Crystal	Space group	Case	Method	Adsorption energy of H2O by the try's functional [eV]
ZnMnO3	R-3	(0001) surface	r2SCAN+rVV10	-0.92